[rev-vdW-DF2] the reaction SiF2* → SiF* + F* on Co/Si-terminated CoSi(100) (remark: this method missed its lab check): forward barrier Ea,fwd, referenced to the adsorbed reactant = 0.72 eV, ETS relative to the gas-phase reactant = -1.42 eV
[HISS] diamond cubic silicon, substitutional scandium, net spin 0 μB at charge +1 and 1 μB at charge 0, in a metastable form at charge 0 (remark: it has rearranged away from the named sites; such values missed their lab check): reorganisation energy λ for q = +1, starting at the q = 0 equilibrium geometry = 0.09 eV, Huang–Rhys factor for lattice relaxation after the charge-state change 0 → +1, evaluated in charge state +1 = 3.5, effective phonon energy ħΩ in charge state +1, along the +1/0 configuration coordinate = 26 meV, reorganisation energy λ for q = 0, starting at the q = +1 equilibrium geometry = 0.09 eV, Huang–Rhys factor for lattice relaxation after the charge-state change +1 → 0, evaluated in charge state 0 = 3.6, effective phonon energy ħΩ in charge state 0, along the +1/0 configuration coordinate = 26 meV
[LAK ΔSCF on r2SCAN geometries] amorphous InGaZnO4, O atom (neighbours Ga at 1.92 Å (which has 4 O), Zn at 1.97 Å (4 O), In at 2.13 Å (5 O), Zn at 2.25 Å (5 O); 2.48 Å from the defect) at an O vacancy (charge 0; the missing O was bonded to 3 In and 1 Ga; nearest metals Ga at 1.8 Å, In at 2.0 Å, In at 2.3 Å, In at 2.6 Å and Ga at 3.6 Å) (remark: not checked against measurements; a learned potential made the glass; it may ionize in a larger cell): ΔEB(O 1s) with respect to the pristine-film O average = 0.18 eV
[r²SCAN] α-Al2O3 (space group R-3c), P on O's site, neutral, 1 unpaired electron: shortest P–Al distance around P (×2) = 2.11 angstrom, longitudinal force constant ΦL(P–Al) for the 2 Al atoms nearest to P = 18.7 eV/Å², phosphorus–aluminum separation for the 3rd to 4th closest neighbouring aluminum atoms = 2.23 angstrom, spring constant for stretching between phosphorus and the 3rd to 4th closest aluminum atoms = 10.1 eV/Å²